Computed values

unterminated a-Al2O3 slab, etch step (*Br)(*O)(*OH)2AlBr2 → the surface without it + AlBr3(g) (AlBr3 leaving; once the site has reacted with 3 HBr), at the Al that starts bonded to O at 1.86, O at 1.92, O at 1.96, Br at 2.42, Br at 2.60 and Br at 2.65 Å, whose 1.92 Å bond breaks, whose 1.86 Å bond breaks, whose 1.96 Å bond breaks, 1.11 nm² cell; r²SCAN+rVV10 (remark: not checked against measurements; one patch of a glass that a learned potential made); reaction energy ΔE with the products at infinite separation 2.74 eV
gallium zinc oxide (amorphous, 1 Ga per 1 Zn), Ga atom (bonded to 4 O; 2.45 Å from the defect) at interstitial H (charge +1; as a hydroxyl; nearest metals Ga at 2.4 Å, Zn at 2.5 Å, Ga at 2.6 Å, Zn at 3.1 Å and Zn at 3.1 Å); r²SCAN (remark: such values missed their lab check; a learned potential made the glass; includes a lasting rearrangement of the glass); nuclear quadrupole coupling constant C_Q of ⁷¹Ga 14.2 MHz; electric field gradient asymmetry parameter 0.39
La2O3(0001) (hexagonal), starting from the bare surface, with 1.7 O per square nanometre exchanged for 2 F apiece, reaction O(surface) + F2(g) → 2 F(surface) + 1/2 O2(g), in-plane supercell area: 1.20 nm2; RPBE//r²SCAN+rVV10 (remark: not checked against measurements); average ΔE of reaction over the coverage range from zero to the present coverage -5.16 eV
HfO2/SiO2/Si0.5Ge0.5(001) (channel strained to Si), Si atom (bonded to 1 O at 1.65 Å, 2 Ge at 2.39 to 2.42 Å and 1 Si at 2.48 Å; 1.3 Å from the defect's centre; 0.4 Å into the Si0.5Ge0.5 from the Si0.5Ge0.5/SiO2 interface at the channel's upper face) at an O vacancy (charge 0; 0.1 Å into the amorphous SiO2 from the Si0.5Ge0.5/SiO2 interface at the channel's upper face) in a stack; PBEsol ΔSCF on HSE06 geometries (remark: atoms' shifts narrowly missed their lab check; one small model of the interface; the alloy is an ordered stand-in; the frozen core made Si's shifts 12% too large in test molecules); ΔBE(Si 2p) vs. the interior average of defect-free Si0.5Ge0.5 0.98 eV; initial-state term of the Si 2p XPS chemical shift, measured from the mean peak position within the Si0.5Ge0.5 layer of the defect-free model 0.71 eV; screening contribution to the Si 2p core-level shift, referenced to the average inside the Si0.5Ge0.5 without the defect 0.27 eV
O dangling bond (backed by one Si) with added F near the interface of SiO2 on Si(001) (model 2), 3.8 Å deep in a-SiO2, measured from interface 2; r²SCAN (remark: one site in one model; one charge is only metastable; a lower structure may be missing; the passivant doesn't stay bonded at the defect; the defect moves or rebonds away from this site; its depth differs with its charge; the same calculation in HSE06 missed its lab check); -1/-2 trap level above the silicon valence band edge 1.04 eV
indium gallium oxide (amorphous, 1 In per 5 Ga), In atom (bonded to 5 O and 1 H; to 6 O without the defect; 2.08 Å from the defect) at interstitial H (charge -1; as H on metal; nearest metals Ga at 1.6 Å, In at 2.1 Å, Ga at 3.0 Å, Ga at 3.0 Å and Ga at 3.3 Å); HSE06 on r²SCAN geometries (remark: such values missed their lab check, which had only other elements; a learned potential made the glass; usually not the lowest form at this charge); ¹¹⁵In quadrupolar coupling constant C_Q -218 MHz
a 4-atom Bi cluster on bare β-Si3N4(0001), lowest form found, unreacted with the surface; r²SCAN+rVV10 (remark: this method missed its lab check; the surface is metastable, as it has a lower form); island binding energy per atom with respect to well-separated adatoms (> 0 if bound) 0.77 eV; detachment energy of one atom to an isolated adatom 0.83 eV; average binding energy per atom of the supported cluster, free-atom reference (positive = bound) 3.60 eV; fragmentation energy into adsorbed clusters of 2 and 2 atoms 0.81 eV
OH-terminated α-cristobalite SiO2(101) with 4.9 single Si-OH groups per nm², gain peak (mostly the Si-O stretch of O bonded to Mg and Si) in the infrared difference spectrum (after less before, reacting groups only, field normal to the surface, 20 cm-1 line width) of the step Mg-O-H* + Hf(NMe2)4 → Mg-O-Hf(NMe2)3* + HNMe2 (earlier: MgCp2 binds at O-H and loses Cp as CpH, then H2O replaces the grafted group's Cp with OH, releasing CpH), slab model with a cell area of 1.6 nm²; r²SCAN+rVV10 (remark: such values missed their lab check in r2SCAN+rVV10; other bonds also changed, which the equation doesn't show; the product may have lower forms); vibrational frequency in the harmonic approximation 1116 cm⁻¹
N1 Ta1 (space group No. 187), one extra Sb atom, on a N site, having kicked out the N atom; r²SCAN; partial charge on antimony from Bader analysis -0.35 e; Sb site moment, m(Sb) 0.06 μ_B; trace of the relaxation volume tensor 31.0 Å^3; minimum Sb-N distance 2.12 Å; minimum Sb-Ta distance 2.44 Å
zincblende ZnSe (space group No. 216), V_Zn–Cl_Se center, charge -1, atom: Se with 3 Zn at 2.38 to 2.40 Å, 2.3 Å from the defect; r²SCAN; ground-state Bader charge of Se -0.74 e; Se Bader charge variation ΔQ with respect to the perfect lattice 0.06 e
the reaction Si3H8* → SiH3SiHSiH3* + H* on Si-terminated NbSi2(10-12) precovered with 7.8 CH3O per nm², 1.53 nm² cell; harmonic transition-state theory on rev-vdW-DF2 (remark: this method missed its lab check on clean surfaces' barriers; the surface itself rearranges; an adsorbed state may be short-lived; it may split as it lands; the barrier may be too low, as DFT didn't follow the whole path); log10 of the forward rate coefficient in s⁻¹ at 200 °C -8.3; log10 of the forward rate coefficient in s⁻¹ at 300 °C -4.8; log10 of the forward rate coefficient in s⁻¹ at 400 °C -2.3
Mg/Hf co-substituted GaN in the layered hexagonal phase, kept flat, with cation-site fractions of 16.7% and 16.7%, respectively, film constrained in plane to the (0001) net of the wurtzite phase, equibiaxial strain -2%, alloy modeled by one Ga32Mg8Hf8N48 SQS; HSE06 on r²SCAN+rVV10 geometries (remark: not checked against measurements); total energy relative to the wurtzite-structure film 464.7 meV per formula unit
4H-SiC, point defect Ir_Si, 4H polytype, charge -1, spin 1, on the hexagonal site of Si, about Cs symmetry, nucleus: Si with 4 C at 1.85 to 1.90 Å, 3.11 Å from the atom with the most spin, mean of 2 alike; PBEsol on HSE06 geometries (remark: the ground state is unsure); Voronoi atomic spin population ρ 0.044 electrons
indium gallium oxide (amorphous, 1 In per 1 Ga), O atom (bonded to 2 In and 1 Ga; 3.94 Å from the defect) at interstitial H (charge +1; as a hydroxyl; nearest metals Ga at 2.5 Å, In at 2.7 Å, In at 2.7 Å, Ga at 2.8 Å and In at 3.1 Å); HSE06 on r²SCAN geometries (remark: such values missed their lab check; a learned potential made the glass; the sign means little, as η is near 1); ¹⁷O C_Q 3.20 MHz
missing oxygen atom in amorphous Sn-Zn oxide with an Sn-to-Zn atomic ratio of 1:2, mean of the values at the individual sites; HSE06 (remark: a learned potential made the glass; not checked against measurements; the RPA puts such levels lower in energy; some of its traps are shallow in r2SCAN, and may ionise in a larger cell); (2+/0) charge transition level below the CBM 0.01 eV; (+2/0) charge transition level below the conduction band minimum, after any downhill hop in each charge state -0.08 eV; trap depth of ε(+2/0) below the CBM, no hop between the two charge states 0.18 eV
reaction Al(CH3CH(CH2)CH3)3* → Al(CH3CH(CH2)CH3)2* + CH3CH(CH2)CH3* on Al/Sc-terminated Al3Sc(111) precovered with 2.0 (MeCp) per nm², periodic surface cell of 2.03 square nanometres; harmonic transition-state theory on rev-vdW-DF2 (remark: this method missed its lab check on clean surfaces' barriers; the surface itself rearranges; any barrier to entering the layer is left out; may be too fast, as any rise to the separated fragments isn't counted); log₁₀ of the reaction probability per gas-surface collision at 300 °C, without blocking by the layer -0.4
aminated m-HfO2(001) (3.8 μ-NH2 nm⁻², 3.8 μ-OH nm⁻²), O atom (in CHO2; bonded to C, and to 2 Hf of the surface) of reacted HCOOH (split into CHO2 (on Hf) and H (on N)), coverage = 0.95/nm2; HSE06 ΔSCF on r²SCAN+rVV10 geometries (remark: its lab check passed, but had no case like this; the surface is metastable, as it has a lower form; other products may be lower); O 1s BE (vs. E_vac of the adsorbate-free surface, one-point calibration to experiment) 537.13 eV; EB(O 1s) − EB(substrate O 1s) 2.44 eV
aqueous conversion of [Co(NO3)2(H2O)4]⁺ (octahedral, singlet, ligand bound by 2 O) to [Co(NO3)2(H2O)3]⁺ (pentagonal bipyramidal, quintet, ligand bound by 4 O), balanced by liquid water; ligand, in any protonation state: nitrate; ωB97M-V/SMD//B3LYP-D4 with no outer waters (remark: not checked against measurements); ΔG⦵ at 25 °C 26.1 kJ mol⁻¹
clean AlN(000-1)-2×2 with Al adatoms, neutral Sc atom on Al's site, 1.00 nm² cell; ωB97M-V//r²SCAN+rVV10 (remark: r2SCAN+rVV10 missed its lab check); E_seg (layer 6 → adatom site), negative if favorable -1.84 eV; ΔE_seg from layer 6 to layer 2, negative when the atom prefers layer 2 -1.50 eV; energy change on moving the atom from the sixth to the fourth layer -0.01 eV
V_O + H near the interface of a-Al2O3 on bixbyite In2O3(001), 5.2 Å deep in a-Al2O3, measured from interface 1; r²SCAN (remark: one site in one model; one charge is only metastable; the passivant doesn't stay bonded at the defect; the defect moves or rebonds away from this site; includes a wider rearrangement of the stack; its depth differs with its charge; the same calculation in HSE06 missed its lab check); (+3/+2) charge-transition level measured from the valence-band top of bixbyite In2O3 5.10 eV
gaseous BMe2(StBu), name: (tert-butanethiolato)dimethylborane; binary-encounter-Bethe (BEB) theory on Hartree-Fock orbitals with an ωB97M-V threshold (remark: this method missed its lab check); maximum total electron-impact ionization cross section 21.7 Å²
substitutional Mn (Si site) at the (011) twin boundary of NiSi in the MnP structure, solute coverage 1.51 atoms/nm²; r²SCAN (remark: the solute's site lies off the boundary plane); minimum Mn-Ni distance 2.42 Å; minimum Mn-Si distance 2.66 Å; net atomic charge of the Mn solute from Bader analysis 0.80 e; expansion normal to the boundary relative to the clean boundary 0.04 Å; manganese solute magnetic moment 3.96 μ_B
non-crystalline In2O3, O atom (neighbours In at 2.15 Å (which has 5 O), In at 2.16 Å (5 O), In at 2.27 Å (4 O), In at 2.33 Å (6 O); 2.94 Å from the defect) at an O vacancy (charge 0; the missing O was bonded to 3 In; nearest metals In at 1.9 Å, In at 2.0 Å, In at 2.3 Å, In at 2.5 Å and In at 3.4 Å), smeared by 1 eV, energy axis anchored to the peak position measured for ZnO; r²SCAN with a full core hole (remark: not checked against measurements; a learned potential made the glass; it may ionize in a larger cell; includes a lasting rearrangement of the glass); O K-edge XANES peak height (absolute cross section, peak 1 of 3) 1.01 Mb; oxygen K-edge photoabsorption cross section at peak 2 of 3 0.79 Mb; peak absorption cross section σ_peak at the oxygen K edge (3rd peak out of 3) 0.79 Mb
ordered Ga0.25Al0.75P (space group No. 215), point defect Na_Ga, chemically ordered alloy; r²SCAN with HSE06 band edges (remark: not converged with the cell's size; may be too deep); (+/0) charge transition level above the VBM 0.24 eV; (+/0) charge transition level below the CBM 2.07 eV
reaction MoHCp(CO)3* → MoH(cyclo[CCHCHCHCH])(CO)3* + H* on Mo(110) precovered with 9.1 CO per nm², periodic surface cell of 1.75 square nanometres; harmonic transition-state theory on rev-vdW-DF2 (remark: this method missed its lab check on clean surfaces' barriers; the barrier may be too high, as the path starts above the reactants' lowest state; a lower path, on which other bonds change too, may exist; may be too fast, as any rise to the separated fragments isn't counted); log10 of the forward rate coefficient in s⁻¹ at 200 °C -15.6; log10 of the forward rate coefficient in s⁻¹ at 300 °C -10.5; log10 of the forward rate coefficient in s⁻¹ at 400 °C -6.9
aqueous-phase scission of the silicon–oxygen bond in Si(OSiH3)F2-OSiH3 (a molecular model for SiO2) by H3PO4, no further explicit waters, etchant at 1 mol/L, associative path; ωB97M-V/SMD//B3LYP-D4 (remark: this method missed its lab check); gas-phase electronic contribution to the activation free energy at 25 °C 1.0 kJ mol⁻¹; solvation contribution to the Gibbs free energy of activation (implicit solvent, 25 °C) 4.9 kJ mol⁻¹; vibrational zero-point term in the activation Gibbs energy at T = 25 °C -1.2 kJ mol⁻¹; thermal enthalpy term ΔH‡_therm of the Gibbs energy of activation at 25 °C -3.1 kJ mol⁻¹; entropic contribution (−TΔS‡) to the Gibbs free energy of activation at 25 °C 61.2 kJ mol⁻¹
amorphous In-Ga oxide (In:Ga = 3:1), O atom (bonded to 3 In and 1 Ga; 3.89 Å from the defect) at an O vacancy holding one H (charge +1; as H on metal; the missing O was bonded to 3 In and 1 Ga; nearest metals In at 2.0 Å, In at 2.1 Å, Ga at 2.1 Å, In at 2.7 Å and Ga at 3.7 Å); HSE06 on r²SCAN geometries (remark: such values missed their lab check; a learned potential made the glass); ¹⁷O C_Q 1.51 MHz
Ir1 Si1 (space group No. 62), interstitial Br diffusion, Br sits on an Si site and kicks that Si out at equilibrium, highest saddle for migration in the (001) plane, coordination 3 Ir, 3 Si, off-site Si host atoms; r²SCAN; partial charge on bromine from Bader analysis -0.34 e; V_Bader(Br) 16.6 Å^3
amorphous Ga-Zn oxide (Ga:Zn = 1:5), O atom (bonded to 4 Zn; 3.58 Å from the defect) at interstitial H (charge -1; as a hydroxyl; nearest metals Zn at 2.4 Å, Zn at 2.5 Å, Zn at 2.5 Å, Zn at 2.8 Å and Zn at 3.1 Å); r²SCAN (remark: not checked against measurements; a learned potential made the glass; it may ionize in a larger cell; metals trap two of the electrons, and in HSE06 such forms are almost never as stable as charge +1; without the cell's charged background, about 0.2 eV higher per unit of positive charge; with the core hole its sign may differ); initial-state oxygen 1s core-electron binding energy minus its mean value in the film without defects -0.40 eV; initial-state contribution to the O 1s binding energy shift, referenced to the same atom with no defect present 0.17 eV
glassy Zn2SiO4, reaction Si-O + NH3 → Si-NH2 + H-O of one molecule with one Si-O bond, at a representative 1.63 Å Si–O bond, with the attacked Si coordinated by 4 O, and the leaving O by 1 Si and 2 Zn at 124° and 129° to that bond; PBE0-D3(BJ) on r²SCAN+rVV10 geometries (remark: a learned potential made the glass; the attacked bond doesn't fully break); theoretical Eg(Γ) at the transition state 4.17 eV; theoretical zone-center band gap of the reacted supercell 4.50 eV
wurtzite AlN, point defect Au_Al, charge +1, spin 3/2, about C3v symmetry, nucleus: N with 3 Al at 1.89 to 1.90 Å and 1 Au at 2.12 Å, 2.12 Å from the atom with the most spin; PBEsol on HSE06 geometries; ¹⁴N isotropic hyperfine coupling constant 4.52 MHz; ¹⁴N anisotropic hyperfine constant b (A∥ = a + 2b) 4.43 MHz; ¹⁴N NQCC 3.48 MHz; Voronoi atomic spin population ρ 0.373 electrons
monoclinic ZrO2 (space group P21/c), Ga on Zr's site next to La on Zr's site, charge -1, spin 1/2, about C1 symmetry, nucleus: Zr with 7 O at 2.03 to 2.37 Å, 2.14 Å from the atom with the most spin; DD-PBE0 on HSE06 geometries (remark: this charge is never the stable one; the isotropic part lacks core polarization); anisotropic component (A∥ − A_iso)/2 of the ⁹¹Zr hyperfine tensor -0.65 MHz